Formula, Case, Theory, Remark, "Integrated IR absorption intensity per cell, polarised along the surface normal [km/mol]"
hydroxylated m-HfO2(-111) with 2.3 terminal and 2.3 bridging OH groups per nm², "band of the O-H stretch of OH bonded to Hf (one mode per cell) at the reacting site before the step O-H* + ZrCl4 → O-ZrCl3* + HCl, 1.3 nm² cell", DFT (PBEsol), not checked against measurements, 10
"β-Si3N4(10-10) (NH2: 4.5 nm⁻², NH: 4.5 nm⁻²)", "band of the symmetric N-H stretch of NH2 bonded to Si (2 modes per cell) at the reacting site after the step N-H* + HfCl4 → N-HfCl3* + HCl, 1.3 nm² cell", rev-vdW-DF2, not checked against measurements; the product may have lower forms, 2.4